Computed values

r²SCAN gives the (001) surface of Sc6Se2S (space group P21/c) a surface energy of 1.09 J/m2.
r²SCAN gives a (110) slab of Ni$_{3}$YSi$_{2}$ (space group Imma) (NSP calculation) a surface energy of 1.77 J/m2.
r2SCAN+rVV10 predicts that a (31$\bar{1}$) slab of Ti$_{2}$Si$_{2}$O$_{7}$ (space group C2/m) has a surface energy of 1.46 J/m2.
GGA-PBEsol predicts that the (101) surface of Y4Pd3Al16 (space group P4/mmm) has a surface energy of 1.45 J/m2.
r²SCAN predicts that a (102) slab of NiNbGe$_{2}$ (space group P4/nmm) has a surface energy of 1.72 J/m2.
r²SCAN predicts that a (211) slab of Al$_{3}$Zr$_{3}$C (space group Fd$\bar{3}$m) has a surface energy of 1.74 J/m2.
r²SCAN gives a (11$\bar{2}$3) slab of Cr$_{2}$Ba$_{3}$S$_{6}$ (space group R$\bar{3}$c) (remark: may be polar) a surface energy of 0.66 J/m2.
r2SCAN+rVV10 gives a (02$\bar{2}$1) slab of Au$_{4}$Ca$_{3}$ (space group R$\bar{3}$) a surface energy of 0.98 J/m2.
r²SCAN predicts that a (110) slab of Heusler MnNi$_{2}$Si has a surface energy of 1.58 J/m2.
GGA-PBEsol gives the (010) surface of BaZn2O3 (space group Immm) a surface energy of 0.75 J/m2.
r²SCAN gives a (311) slab of magnesium niobate (space group Pbcn) a surface energy of 1.09 J/m2.
r2SCAN+rVV10 gives the (10-11) surface of Nb2AuAl3 (space group P63/mmc) a surface energy of 2.34 J/m2.